Simulation summary

reduced-density amorphous InGaZnO4 (ρ = 4.75 g cm⁻³), O atom (neighbours Ga at 1.87 Å (which has 4 O), Ga at 2.03 Å (4 O), In at 2.21 Å (5 O), In at 2.28 Å (5 O); 2.63 Å from the defect) at interstitial H (charge -1; as H on metal; nearest metals Ga at 1.6 Å, In at 2.6 Å, Zn at 2.7 Å, In at 3.4 Å and Ga at 3.6 Å); r2SCAN (remark: such values missed their lab check; a learned potential made the glass; usually not the lowest form at this charge); ¹⁷O C_Q: -2.70 MHz; quadrupolar asymmetry: 0.16